First-principles data

formula & symmetry & system & theory & remark & substitution energy E$_{sub}$ [eV] \\
\hline
GeSSe & C2, monoclinic & Si$_{Ge}$, 1 in every 12 substituted & GGA-PBEsol & - & -0.75 \\
AlInScN$_3$ & P-3m1, trigonal & C$_{N}$ (next to 6 In), 1 in every 24 substituted & GGA-PBE & - & 2.73 \\
GaInS$_3$ & P1, triclinic & Sn$_{In}$ (4-fold site), 1 in every 6 substituted & PET-OMat-S (machine-learned potential) & - & 0.83 \\
rhombohedral BiAlO3 & R3c & Ti substituting for Al, 1 in 8 & GGA-PBE & doubtful: it includes the strain energy of another functional's geometry & 0.39 \\
HfZr2CN2 & P3m1 & H substituting for N (next to 3 Hf and 3 Zr), 1 in 8 & MACE-MPA-0 (machine-learned potential) & - & 2.75 \\
MgRbBO$_3$ & P6$_3$/mmc, hexagonal & Si$_{B}$, 1 in every 6 substituted & r²SCAN & doubtful & 1.49 \\
AlB2-type HfB$_2$ & P6/mmm, hexagonal & Al$_{B}$, 1-in-16 doping, with +1.6% equibiaxial strain parallel to (0001) & LAK & doubtful: it includes the strain energy of another functional's geometry & 3.80 \\
VHfO$_4$ & Pmn2$_1$, orthorhombic & Sb$_{V}$, 1 in every 4 substituted & r²SCAN & - & 2.77 \\
SnCdAs$_2$ & R-3m, rhombohedral & Ga$_{Sn}$, 1 in every 7 substituted & GGA-PBEsol & - & 0.21 \\
NbW$_2$VS$_8$ & Pmm2, orthorhombic & P$_{S}$ (site 3 of 4), 1 in every 16 substituted & PBE+D3(BJ) & - & 1.84 \\
Ge$_2$PBr & - & I$_{Br}$ in a sheet, 1 in every 8 substituted & GGA-PBEsol & - & 0.32 \\
TlInP2 & Cm & Si substituting for In, under -2% of biaxial strain in the (11-20) plane ({110} on the underlying cubic axes), 1 in 9 & GGA-PBE & - & 0.68 \\